DFT results

amorphous Al2O3 surface at a coverage of 7.2 OH per nm², surface Al atom (bonded to 4 O, and to F of the adsorbate; 1.5 Å below the adsorbate-free surface's top heavy atom) beside reacted SF4 (split into F2OS (with O from the slab, with no bond to the surface), HF (with H from the slab, with no bond to the surface) and F (on Al)), coverage 0.90 per nm²
functional: r2SCAN ΔSCF on r2SCAN+rVV10 geometries
remark: its lab check passed, but had no case like this; one small patch, and a learned potential made the glass; the surface is metastable, as it has a lower form; its calibration, in a metal, may not carry over; other products may be lower
Al 2p3/2 core ionization energy (relative to the vacuum level of the surface with no adsorbate, calibrated using one experimental peak): 79.83 eV